Calculated properties

Task: estimate the transition-state theory on rev-vdW-DF2//r2SCAN+rVV10 result for the reaction GeH4(g) → GeH3* + H* (dissociative adsorption) at two bonded surface atoms (bare Ge and bare Ge) on otherwise H-covered Ge(110) (1.36 nm² cell) (remark: r2SCAN+rVV10 missed its lab check on barriers).
Answer: log10 r (r in s⁻¹ per free site), from the gas phase at 1 Torr and 300 °C -2.9, log10 r (r in s⁻¹ per free site), from the gas phase at 1 Torr and 400 °C -2.0, log10 r (r in s⁻¹ per free site), from the gas phase at 1 Torr and 500 °C -1.4, log10(k/s⁻¹) from the adsorbed state at 300 °C 4.5, log10(k/s⁻¹) from the adsorbed state at 400 °C 5.6 and log10(k/s⁻¹) from the adsorbed state at 500 °C 6.4

Q: What does transition-state theory on rev-vdW-DF2//r2SCAN+rVV10 give for the ligand transfer F* + Si(CH3)4 → CH3* + SiF(CH3)3, which hands CH3 to a top Hf atom (originally bonded to 5 F and 3 O) on fluorinated monoclinic HfO2(-111), with 18.3 F per nm² (1.31 nm² cell) (remark: r2SCAN+rVV10 missed its lab check on barriers; a higher saddle may lie on the way; other bonds change too; the products lie above the transition state; the starting site has a lower form; the surface is metastable, as it has a lower form)?
A: The log10 r (r in s⁻¹ per free site) from the gas phase at 1 Torr, 150 °C is -16.5, the log10 r (r in s⁻¹ per free site) from the gas phase at 1 Torr, 250 °C is -13.3, the log10 r (r in s⁻¹ per free site) from the gas phase at 1 Torr, 350 °C is -11.0, the log10(k/s⁻¹) from the adsorbed state at 150 °C is -8.7, the log10(k/s⁻¹) from the adsorbed state at 250 °C is -4.9 and the log10(k/s⁻¹) from the adsorbed state at 350 °C is -2.4.

Task: estimate the transition-state theory on rev-vdW-DF2//r2SCAN+rVV10 result for the etch step (*O)3Si(CH3) + HF(g) → (*O)2SiF(CH3) + *OH (HF breaking the Si-O back bond) on OH-terminated SiO2(101) (α-cristobalite, single silanols, 4.9 OH nm⁻²) (1.63 nm² cell) (remark: r2SCAN+rVV10 missed its lab check on barriers).
Answer: log₁₀ of the barrier-crossing rate (s⁻¹ per free site) from the gas phase at 25 °C and 1 Torr -13.4, log₁₀ of the barrier-crossing rate (s⁻¹ per free site) from the gas phase at 250 °C and 1 Torr -6.7, log₁₀ of the barrier-crossing rate (s⁻¹ per free site) from the gas phase at 600 °C and 1 Torr -3.0, log10(k/s⁻¹) for barrier crossing from the adsorbed state at 25 °C -12.3, log10(k/s⁻¹) for barrier crossing from the adsorbed state at 250 °C -1.8 and log10(k/s⁻¹) for barrier crossing from the adsorbed state at 600 °C 3.8

Task: estimate the transition-state theory on HSE06-D3(BJ)//r2SCAN+rVV10 result for the ligand transfer F* + SiCl2(CH3)2 → Cl* + SiFCl(CH3)2, which hands Cl to a top Zn atom (originally bonded to 5 F) on ZnF2(110) facet (1.65 nm² cell) (remark: r2SCAN+rVV10 missed its lab check on barriers).
Answer: log10 r (r in s⁻¹ per free site) from the gas phase at 1 Torr, 150 °C 1.4, log10 r (r in s⁻¹ per free site) from the gas phase at 1 Torr, 250 °C 1.2, log10 r (r in s⁻¹ per free site) from the gas phase at 1 Torr, 350 °C 1.0, log10(k/s⁻¹) from the adsorbed state at 150 °C 1.6, log10(k/s⁻¹) from the adsorbed state at 250 °C 3.6 and log10(k/s⁻¹) from the adsorbed state at 350 °C 4.9